We ran vdW-DF3-opt2 on zinc blende SiGe (+1.5% shear strain between [001] and [110]) and found that its E_strained − E_unstrained is 1.038 meV atom⁻¹ and its shear stress τ is 1.031 GPa. We ran MACE-MPA-0 (machine-learned potential) on monoclinic IrRhP2S2 (#4) and found that its shear sound speed (polycrystalline) is 3.725 km s⁻¹ and its θD from elastic constants is 491.9 K.